DFT results

formula, functional, remark, log10 of the high-pressure rate constant in s⁻¹ (200 °C), log10 of the high-pressure rate constant in s⁻¹ (300 °C), log10 of the high-pressure rate constant in s⁻¹ (400 °C)
the gas-phase reaction HfCp(OiPr)3 → HfCpH(OiPr)2 + Me2CO, transition-state theory on ωB97M(2)//PBE0-D3(BJ), not checked against measurements; the saddle lies below the separated products, -8.4, -4.5, -1.8
the gas-phase reaction TeH(NEt2) → Te + HNEt2, transition-state theory on CCSD(T)//PBE0-D3(BJ), not checked against measurements; the products need a change of spin, -1.3, 1.2, 3.0
gas-phase reaction ZrCl3(O2CH) → ZrHCl3 + CO2, transition-state theory on CCSD(T)//PBE0-D3(BJ), not checked against measurements; the saddle lies below the separated products, -6.7, -3.2, -0.8
the gas-phase reaction SbH2(vinyl) → SbH + C2H4, transition-state theory on ωB97M(2)//PBE0-D3(BJ), not checked against measurements; the products need a change of spin, -3.4, -0.5, 1.6
gas-phase reaction BCl2(NiPr2) → BCl2(NHiPr) + propene, transition-state theory on ωB97M(2)//PBE0-D3(BJ), not checked against measurements, -20.9, -14.8, -10.4
gas-phase reaction TeH(NiPr2) → Te + HNiPr2, transition-state theory on PBE0-D3(BJ), not checked against measurements; the products need a change of spin, -1.3, 1.2, 3.0
gas-phase reaction ZnMe(NMe2) → ZnHMe + MeN=CH2, transition-state theory on r²SCAN-D4//PBE0-D3(BJ), not checked against measurements, -4.6, -1.4, 0.8
gas-phase reaction GaCl2(NEt2) → GaHCl2 + EtN=CHMe, transition-state theory on r²SCAN-D4//PBE0-D3(BJ), not checked against measurements, -3.4, -0.4, 1.6
gas-phase reaction TeH(SMe) → Te + MeSH, transition-state theory on ωB97M-V//PBE0-D3(BJ), not checked against measurements; the products need a change of spin, -1.6, 0.9, 2.7
gas-phase reaction AlH2(OEt) → AlH2(OH) + C2H4, transition-state theory on ωB97M-V//PBE0-D3(BJ), not checked against measurements, -16.4, -11.2, -7.5
gas-phase reaction S(NEt2)2 → S(NHEt)(NEt2) + C2H4, transition-state theory on ωB97M-V//PBE0-D3(BJ), not checked against measurements, -18.3, -12.7, -8.8
gas-phase reaction Cd(OMe)2 → CdH(OMe) + HCHO, transition-state theory on ωB97M-V//PBE0-D3(BJ), not checked against measurements, -3.4, -0.5, 1.5
the gas-phase reaction Zr(vinyl)Cl3 → ZrHCl3 + C2H2, transition-state theory on ωB97M(2)//PBE0-D3(BJ), not checked against measurements; the saddle lies below the separated products, -5.6, -2.3, 0.0
the gas-phase reaction SnH3(NEtMe) → SnH3(NHMe) + C2H4, transition-state theory on r²SCAN-D4//PBE0-D3(BJ), not checked against measurements, -13.8, -9.1, -5.7
the gas-phase reaction Sn(NEt2)2 → Sn(NHEt)(NEt2) + C2H4, transition-state theory on r²SCAN-D4//PBE0-D3(BJ), not checked against measurements, -13.5, -8.8, -5.5
gas-phase reaction In(NMe2) → InH + MeN=CH2, transition-state theory on r²SCAN-D4//PBE0-D3(BJ), not checked against measurements; the saddle lies below the separated products, 0.0, 2.4, 4.1
the gas-phase reaction Lu(OEt)3 → Lu(OH)(OEt)2 + C2H4, transition-state theory on ωB97M(2)//PBE0-D3(BJ), not checked against measurements, -17.6, -12.1, -8.3
gas-phase reaction AsH2(nPr) → AsH3 + propene, transition-state theory on CCSD(T)//PBE0-D3(BJ), not checked against measurements, -15.2, -10.1, -6.6
gas-phase reaction Sn(NEt2)4 → SnH(NEt2)3 + EtN=CHMe, transition-state theory on PBE0-D3(BJ), not checked against measurements, -9.7, -5.7, -2.9
the gas-phase reaction Ti(NHEt)(NMe2)3 → TiH(NMe2)3 + HN=CHMe, transition-state theory on ωB97M-V//PBE0-D3(BJ), not checked against measurements; the saddle lies below the separated products, -7.0, -3.5, -1.1
gas-phase reaction TiCpH(OMe)2 → TiCp(OMe) + MeOH, transition-state theory on ωB97M(2)//PBE0-D3(BJ), not checked against measurements; the saddle lies below the separated products; the products need a change of spin, -11.3, -6.8, -3.7
gas-phase reaction Pb(NMe2)4 → PbH(NMe2)3 + MeN=CH2, transition-state theory on PBE0-D3(BJ), not checked against measurements, 1.3, 3.7, 5.4
gas-phase reaction Sn(NEt2)4 → Sn(NHEt)(NEt2)3 + C2H4, transition-state theory on PBE0-D3(BJ), not checked against measurements, -14.8, -9.8, -6.4
gas-phase reaction GaCl2(OMe) → GaHCl2 + HCHO, transition-state theory on PBE0-D3(BJ), not checked against measurements, -5.0, -1.9, 0.3